Simulation summary

- m-HfO2, Ta_Hf–Lu_Hf complex, charge -1, spin 1/2, about C1 symmetry, nucleus: O with 1 Hf at 2.00 Å, 1 Ta at 2.02 Å and 1 Lu at 2.25 Å, 2.02 Å from the atom with the most spin: r2SCAN on HSE06 geometries (remark: in a test radical the isotropic part was over 25% off the all-electron value) isotropic ¹⁷O HFCC 0.85 MHz, axial component of the ¹⁷O hyperfine tensor, (A∥ − A_iso)/2 -3.28 MHz
- monoclinic O2Zr, N_O–C_O complex, charge +2, spin 1/2, on the O site with 3 Zr at a mean 2.09 Å and the O site with 3 Zr at a mean 2.09 Å, about C1 symmetry, nucleus: O with 4 Zr at 2.09 to 2.32 Å, 4.09 Å from the atom with the most spin: DD-PBE0 on HSE06 geometries isotropic ¹⁷O HFCC -7.80 MHz, axial component of the ¹⁷O hyperfine tensor, (A∥ − A_iso)/2 -2.70 MHz, eQV_zz/h at the ¹⁷O nucleus 0.72 MHz, spin density integrated over the atom's Voronoi cell 0.020 electrons
- ordered Hf0.5Zr0.5O2 (Pc), Y_Hf–W_Hf complex, polar orthorhombic phase, Hf and Zr in alternate (001) planes, charge -1, spin 1, about C1 symmetry, nucleus: O with 1 W at 2.06 Å, 2 Zr at 2.11 to 2.22 Å and 1 Y at 2.35 Å, 2.06 Å from the atom with the most spin: r2SCAN on HSE06 geometries (remark: in a test radical the isotropic part was over 25% off the all-electron value) isotropic ¹⁷O HFCC -2.58 MHz, axial component of the ¹⁷O hyperfine tensor, (A∥ − A_iso)/2 2.43 MHz
- sapphire (Al2O3), vanadium atom occupying an Al lattice site, charge 0, spin 1, about C3 symmetry, nucleus: O with 3 Al at 1.84 to 1.97 Å and 1 V at 1.95 Å, 1.95 Å from the atom with the most spin, mean of 3 alike: r2SCAN on HSE06 geometries (remark: in a test radical the isotropic part was over 25% off the all-electron value) isotropic ¹⁷O HFCC 0.96 MHz, axial component of the ¹⁷O hyperfine tensor, (A∥ − A_iso)/2 -1.35 MHz
- rock-salt MgO, Rh_Mg center, charge +2, spin 1/2, about D4h symmetry, nucleus: O with 6 Mg at 2.09 to 2.13 Å, 3.62 Å from the atom with the most spin, mean of 8 alike: PBEsol on HSE06 geometries isotropic ¹⁷O HFCC -0.71 MHz, axial component of the ¹⁷O hyperfine tensor, (A∥ − A_iso)/2 -1.13 MHz, eQV_zz/h at the ¹⁷O nucleus -0.18 MHz, spin density integrated over the atom's Voronoi cell 0.006 electrons
- beta-Ga2O3 (C2/m), Si_Ga–Fe_Ga complex, charge +1, spin 5/2, on the Ga site with 4 O at a mean 1.84 Å and the Ga site with 6 O at a mean 2.00 Å, about Cs symmetry, nucleus: O with 2 Ga at 1.84 Å and 1 Fe at 1.96 Å, 1.96 Å from the atom with the most spin: DD-PBE0 on HSE06 geometries isotropic ¹⁷O HFCC -16.3 MHz, axial component of the ¹⁷O hyperfine tensor, (A∥ − A_iso)/2 -2.04 MHz, eQV_zz/h at the ¹⁷O nucleus 5.85 MHz, spin density integrated over the atom's Voronoi cell 0.114 electrons
- low quartz (O2Si), V_O–S_O complex, charge -1, spin 1/2, about C1 symmetry, nucleus: O with 2 Si at 1.60 to 1.62 Å, 3.17 Å from the atom with the most spin: DD-PBE0 on HSE06 geometries (remark: a lower, rearranged state exists) isotropic ¹⁷O HFCC -19.5 MHz, axial component of the ¹⁷O hyperfine tensor, (A∥ − A_iso)/2 -1.58 MHz, eQV_zz/h at the ¹⁷O nucleus -5.67 MHz, spin density integrated over the atom's Voronoi cell 0.033 electrons
- rutile O2Sn, vanadium atom occupying a Sn lattice site, charge 0, spin 1/2, about D2h symmetry, nucleus: O with 1 V at 1.95 Å and 2 Sn at 2.10 Å, 1.95 Å from the atom with the most spin, mean of 2 alike: DD-PBE0 on HSE06 geometries isotropic ¹⁷O HFCC 4.25 MHz, axial component of the ¹⁷O hyperfine tensor, (A∥ − A_iso)/2 0.91 MHz, eQV_zz/h at the ¹⁷O nucleus 5.33 MHz, spin density integrated over the atom's Voronoi cell -0.020 electrons